Simulation summary

TiVSe4 [C2/m, no. 12]
functional: r²SCAN+rVV10
magnetization M: 0.2 μ_B/atom

Fr3Pb4F12 [Im-3m, no. 229]
functional: r2SCAN
magnetization M: 0.0 μ_B/atom

Na5PbO5 [C2/m]
functional: r2SCAN
magnetization M: 0.1 μ_B/atom

Cs3Na2LaBr9 [P-3m1, no. 164]
functional: r²SCAN+rVV10
magnetization M: 0.1 μ_B/atom

SrBi2PuO8 [Cmmm, no. 65]
functional: r2SCAN
magnetization M: 0.0 μ_B/atom

TiAgZn [P4/nmm, no. 129]
functional: r2SCAN
magnetization M: 0.0 μ_B/atom

Y2CrPt3Ge4 [P-4m2, no. 115]
functional: r2SCAN
magnetization M: 0.0 μ_B/atom

AgMnP2O7 [P2_1/c, no. 14]
functional: r²SCAN+U
magnetization M: 0.4 μ_B/atom

CeGdO2Te [I4mm, no. 107]
functional: r2SCAN
magnetization M: 0.0 μ_B/atom

Mn21Si2C6 [R3, no. 146]
functional: r2SCAN
magnetization M: 0.2 μ_B/atom

FrNp2F8 [C2/m, no. 12]
functional: r2SCAN
magnetization M: 0.6 μ_B/atom

Y7IrS5 [Cmc2_1, no. 36]
functional: r2SCAN
magnetization M: 0.0 μ_B/atom

VCrPt6 [P-6m2, no. 187]
functional: r2SCAN
magnetization M: 0.1 μ_B/atom

Y3Co2 [Pnnm, no. 58]
functional: r2SCAN
magnetization M: 0.1 μ_B/atom

Ti4ZnBi2 [I4/mcm, no. 140]
functional: r2SCAN
magnetization M: 0.7 μ_B/atom

KGeWO5 [C2/c, no. 15]
functional: r²SCAN+U
magnetization M: 0.0 μ_B/atom